DFT results

tetragonal ZrO2(100) surface, d_slab = 9.1 Å
functional: HSE06@PBE
calculated E_g^dir: 4.920 eV
experiment: ZrO2 (tetragonal, P42/nmc): smallest direct gap 5.87 eV (film, nanostructure, 5 nm layers in Al2O3 nanolaminate, Al2O3 absorption subtracted, optical transmission and reflection)

ordered Mg0.5Zn0.5O [P3m1], neutral O vacancy (next to 1 Mg and 3 Zn), relative to the pure elements, supercell of 36 atoms
functional: PBE
remark: doubtful: it includes the strain energy of another functional's geometry
defect formation enthalpy ΔH_f: 4.10 eV

high-temperature clinoenstatite (MgSiO3) [C2/c], (001) surface, 9.9 Å film
functional: HSE06@PBE
calculated band gap: 4.77 eV
experiment: bulk MgSiO3 (enstatite, Pbca): band gap 8.8 eV (300 K, normal-incidence specular reflectance)

Cr2In(100) surface [I4/mmm], d_slab = 9.0 Å
functional: PBEsol
electron work function: 4.12 eV

BaTaSbO6 [P312]
functional: PBEsol
c13: 51.10 GPa
c33: 94.68 GPa
c44: 32.92 GPa
Voigt-Reuss-Hill Poisson ratio ν_VRH: 0.316
v_L (polycrystal): 4.777 km s⁻¹
v_t (polycrystal): 2.476 km s⁻¹

Cs2S3(100) surface [Cmc2_1], d_slab = 15.1 Å
functional: PBEsol
surface energy σ: 0.18 J/m^2

ordered Hf0.8Zr0.2N [I4/m], Cl-for-N substitution (next to 5 Hf and 1 Zr), 20% Cl doping
functional: PBEsol
DOS near E_F (about ±0.4 eV): 0.339 states/eV per atom

AgAl6 [C2/m], Cu substituting for Ag, 1 in 4
functional: PET-OMat-S (machine-learned potential)
substitution energy E_sub: -0.15 eV

IrCoSi2 [P2_1], neutral antisite Si on the Co sublattice, relative to the pure elements, supercell of 32 atoms
functional: PBE
defect formation enthalpy ΔH_f: 3.53 eV

Sn2Ge2Te5Se3, sheet
functional: LDA
calculated band gap: 0.00 eV

CoAuSi2(010) surface [Pmn2_1], d_slab = 16.4 Å
functional: PBEsol
remark: doubtful: it includes the strain energy of another functional's geometry
surface energy σ: 1.48 J/m^2

PbSnSe2 [R-3m], (11-20) surface, 17.3 Å film
functional: r2SCAN
surface energy σ: 0.25 J/m^2

FePt, (110) film, about 8 Å thick, with Co for the outermost Fe
functional: vdW-DF-cx
electron work function: 4.94 eV

GeSiCSn [P3m1]
functional: PBE
DOS near E_F (about ±0.2 eV): 0.063 states/eV per atom

corundum-type Ti2O3(0001) surface [R-3c], d_slab = 9.3 Å
functional: PBE
DOS near E_F (about ±0.2 eV): 1.015 states/eV per atom

Bi3Se2S(11-20) surface [P-3m1], d_slab = 4.5 Å
functional: PBEsol
average distance from each atom to its closest neighbor: 2.631 Å
film thickness (nucleus to nucleus): 2.329 Å
shortest interatomic distance: 2.579 Å

ordered W0.5Mo0.5Se2 [Pmmn], isolated sheet, 2-layer
functional: LAK
electron affinity χ: 3.81 eV

CaF2 [Pnma]
functional: PBE0@PBE
calculated band gap: 10.92 eV
experiment: CaF2 (fluorite, Fm-3m): band gap 12.0 eV

NiPt, (100) film, about 9 Å thick ({111} on the underlying cubic axes)
functional: BLYP
magnetic moment: 0.57 μB/atom

CuSn4(110) surface [Ccce], d_slab = 5.6 Å
functional: r2SCAN
electron work function: 4.41 eV

CoPd(11-20) surface [R-3m], d_slab = 5.4 Å
functional: PBE
average distance from each atom to its closest neighbor: 2.468 Å
film thickness (nucleus to nucleus): 4.128 Å
shortest interatomic distance: 2.376 Å

K2Ge2CS [P3m1], (11-20) surface, 7.0 Å film
functional: PBE+D3(BJ)
remark: doubtful: it includes the strain energy of another functional's geometry
surface energy σ: 0.02 J/m^2

HfThSi2O8 [I-4m2], F-for-O substitution (site 1 of 2), sublattice concentration 1/24
functional: PBEsol
cell spin magnetic moment: 1 μ_B

Cs2SiSe3 [C2/m], Al-for-Si substitution, 25% Al doping
functional: PBEsol
lattice parameter a: 14.16 Å
unit cell dimension b: 7.307 Å
c-axis lattice parameter: 10.28 Å
⟨d⟩ from the doped site to its 4 NNs: 2.396 Å
atomic volume change ΔΩ/Ω_0: 0.678 %

ordered Hf1.5Ti0.5SiC3 [P31m]
functional: optB88-vdW
calculated widest band gap in the vicinity of the Fermi level: 0.558 eV
calculated energy gap between occupied and unoccupied states: 0.558 eV

HfSSe [P-3m1], isolated sheet, 3-layer
functional: PBE0@PBE
electron affinity χ: 4.44 eV

ordered In0.5Al1.5O3 [R3], neutral native In interstitial, relative to the pure elements, supercell of 40 atoms
functional: MACE-MPA-0 (machine-learned potential)
defect formation enthalpy ΔH_f: 9.57 eV

MnFe2Al [I4/mmm], neutral interstitial O atom, 32-site supercell
functional: PBEsol
largest atomic shift in the host crystal: 0.330 Å

NbMoTa2S8 [Pmmm]
functional: PBE
V/N: 20.0 A^3/atom

Li4SbVO6 [C2]
functional: AM05+U
magnetic moment: 0.17 μB/atom

MgCdZnTe3(10-10) surface [P6_3mc], d_slab = 11.6 Å
functional: revPBE
electron affinity χ: 3.52 eV

TiTaC2 [R-3m], (11-20) surface, 7.7 Å film
functional: PBEsol
surface energy σ: 3.80 J/m^2